{"compound": "Ba6CoNi2Ge3", "space_group": "Cm", "method": "DFT (r2SCAN)", "density of states within about 0.4 eV of the Fermi level [states/eV per atom]": 0.652, "spin polarisation near the Fermi level [%]": -3.45}
{"compound": "ZnV3Nb2", "space_group": "Amm2", "method": "DFT (LDA)", "density of states within about 0.4 eV of the Fermi level [states/eV per atom]": 1.151}
{"compound": "fluorite-type cobalt disilicide", "method": "HSEsol", "density of states within about 0.4 eV of the Fermi level [states/eV per atom]": 0.223}
{"compound": "Ti3Fe2Pd", "space_group": "P4/mmm", "method": "GAM", "density of states within about 0.4 eV of the Fermi level [states/eV per atom]": 0.831}
{"compound": "GaMg2Ge", "space_group": "C2", "method": "DFT (PBEsol)", "density of states within about 0.4 eV of the Fermi level [states/eV per atom]": 0.232, "highest zone-centre vibration of the computed cell [cm⁻¹]": 278.9}
{"compound": "SnIn2Pd9", "space_group": "P-3m1", "method": "DFT (r2SCAN)", "density of states within about 0.4 eV of the Fermi level [states/eV per atom]": 0.646, "highest zone-centre vibration of the computed cell [cm⁻¹]": 196.4, "energy of mixing from Pd3Sn and Pd3In in the Pm-3m structure [meV/atom]": 0.615}
{"compound": "Ba2Sc2AsP", "space_group": "Imma", "method": "DFT (r2SCAN)", "density of states within about 0.4 eV of the Fermi level [states/eV per atom]": 0.878}
{"compound": "SnZnCu2S2TeSe", "space_group": "Cm", "method": "rev-vdW-DF2", "density of states within about 0.4 eV of the Fermi level [states/eV per atom]": 0.143}
{"compound": "Zn3AuIr2", "space_group": "P4/mmm", "method": "DFT (LDA)", "density of states within about 0.4 eV of the Fermi level [states/eV per atom]": 0.406}
{"compound": "CuTi2P3", "space_group": "P-4m2", "method": "hybrid DFT (HSE06)", "density of states within about 0.4 eV of the Fermi level [states/eV per atom]": 0.320}
{"compound": "Ti4RuPtSi4", "space_group": "C2/m", "method": "vdW-DF-cx", "density of states within about 0.4 eV of the Fermi level [states/eV per atom]": 0.733, "energy of mixing from Ti2RuSi2 and Ti2PtSi2 in the Immm structure [meV/atom]": 3.596}
{"compound": "Zr2Ti4CuAgN2", "space_group": "I4/mmm", "method": "DFT (r2SCAN)", "density of states within about 0.4 eV of the Fermi level [states/eV per atom]": 0.720, "highest zone-centre vibration of the computed cell [cm⁻¹]": 640.9}
{"compound": "Ge3P4", "space_group": "Fd-3m", "method": "DFT (LDA)", "density of states within about 0.4 eV of the Fermi level [states/eV per atom]": 0.507}
{"compound": "InHf3", "space_group": "Fmmm", "method": "vdW-DF3-opt1", "remark": "doubtful: the average over energy may be far from the value at the Fermi level itself, and can even change the other way", "density of states within about 0.4 eV of the Fermi level [states/eV per atom]": 0.832}
{"compound": "Al4Zn2PdNiEu2", "space_group": "Amm2", "method": "PBEsol+U", "density of states within about 0.4 eV of the Fermi level [states/eV per atom]": 0.613, "spin polarisation near the Fermi level [%]": 7.70, "largest spin moment on one atom [μB]": 6.701}
{"compound": "Ba2SrSi6", "space_group": "R-3", "method": "DFT (PBEsol)", "density of states within about 0.4 eV of the Fermi level [states/eV per atom]": 0.315, "highest zone-centre vibration of the computed cell [cm⁻¹]": 415.9, "energy of mixing from BaSi2 and SrSi2 in the P-3m1 structure [meV/atom]": 4.689}
{"compound": "arsenic monoselenide", "space_group": "C2/m", "system": "same cell size and shape as AuSe", "method": "DFT (LDA)", "remark": "doubtful: it relaxed to a cell whose proportions differ from the given one's by over 8%", "density of states within about 0.4 eV of the Fermi level [states/eV per atom]": 0.568}
{"compound": "PdNiLaAs2", "space_group": "F222", "method": "hybrid DFT (HSE06)", "density of states within about 0.4 eV of the Fermi level [states/eV per atom]": 0.270, "highest zone-centre vibration of the computed cell [cm⁻¹]": 230.8, "energy of mixing from LaNi2As2 and LaPd2As2 in the I4/mmm structure [meV/atom]": 41.14}
{"compound": "CGe8Si3", "space_group": "P3m1", "method": "HSEsol", "density of states within about 0.4 eV of the Fermi level [states/eV per atom]": 0.057}
{"compound": "Ta2NbOs3Rh6", "space_group": "C2/m", "method": "optPBE-vdW", "density of states within about 0.4 eV of the Fermi level [states/eV per atom]": 0.743, "energy of mixing from TaOsRh2 and NbOsRh2 in the P4/mmm structure [meV/atom]": -0.056}
{"compound": "Al4Cu4WCr3", "space_group": "I4mm", "method": "BEEF-vdW", "density of states within about 0.4 eV of the Fermi level [states/eV per atom]": 0.481, "energy of mixing from CrCuAl and WCuAl in the P4/nmm structure [meV/atom]": 11.80}
{"compound": "Al3Rh2Nb", "space_group": "P4/mmm", "method": "r2SCAN-L", "density of states within about 0.4 eV of the Fermi level [states/eV per atom]": 0.384}
{"compound": "La3GeSeS", "space_group": "C2", "method": "DFT (LDA)", "density of states within about 0.4 eV of the Fermi level [states/eV per atom]": 0.397}
{"compound": "PtTeS", "space_group": "P3m1", "method": "rVV10", "density of states within about 0.4 eV of the Fermi level [states/eV per atom]": 0.315, "highest zone-centre vibration of the computed cell [cm⁻¹]": 252.3}
{"compound": "Al5GaN3As3", "space_group": "P3m1", "method": "rVV10", "density of states within about 0.4 eV of the Fermi level [states/eV per atom]": 0.086}
{"compound": "KSe4S4", "space_group": "I-4", "method": "MS-B86bl", "density of states within about 0.4 eV of the Fermi level [states/eV per atom]": 0.569}
{"compound": "BiPt4Dy4Sb3", "space_group": "P-43m", "method": "DFT (PBEsol)", "remark": "doubtful", "density of states within about 0.4 eV of the Fermi level [states/eV per atom]": 1.997}
{"compound": "CrInO2", "space_group": "R-3m", "method": "vdW-DF-cx", "density of states within about 0.4 eV of the Fermi level [states/eV per atom]": 0.291, "spin polarisation near the Fermi level [%]": 68.95, "largest spin moment on one atom [μB]": 2.770}
{"compound": "Ba2Ga3Si", "space_group": "P6/mmm", "method": "optB86b-vdW", "density of states within about 0.4 eV of the Fermi level [states/eV per atom]": 0.506}
{"compound": "titanium carbide", "space_group": "I4/mmm", "method": "BEEF-vdW", "density of states within about 0.4 eV of the Fermi level [states/eV per atom]": 0.162}
{"compound": "D022 TaAl3", "space_group": "I4/mmm", "method": "HISS", "density of states within about 0.4 eV of the Fermi level [states/eV per atom]": 0.110, "highest zone-centre vibration of the computed cell [cm⁻¹]": 373.8}
{"compound": "niobium phosphide", "space_group": "I41md", "method": "vdW-DF3-opt1", "density of states within about 0.4 eV of the Fermi level [states/eV per atom]": 0.281}